Computed values

methylated amorphous SiO2 (a model of SiOCH), with 2.8 Si-CH3 and 1.4 OH per nm², reaction toluidine → C7H8N* + H* (by N-H scission, opening one of the surface's Si-O bonds; toluidine = p-toluidine), 1.45 nm² cell, gas at 10 Pa
functional: transition-state theory on rev-vdW-DF2//r2SCAN+rVV10
remark: this method missed its lab check on sticking probabilities; one patch of a glass that a learned potential made; the product can fall back, so it assumes a further step that takes 1 s; the slab may have a lower form; with estimated vibrations
log10 of net reaction events per site per second at 150 °C, disregarding competing reactions: -21.6
log10 of net reaction events per site per second at 250 °C, disregarding competing reactions: -20.4
log10 of net reaction events per site per second at 350 °C, disregarding competing reactions: -19.6
log10 of net reaction events per site per second at 450 °C, disregarding competing reactions: -19.0